crystal  theory  remark  Al-for-Ir substitution energy vs. solid aluminum and iridium [eV]
Ir(100) slab with a single Al-for-Ir substitution at 3.8 Å depth  RPBE on rescaled rev-vdW-DF2 geometries  the same calculation in rev-vdW-DF2 missed its lab check on pure metals; the real surface reconstructs, unlike this one  -1.31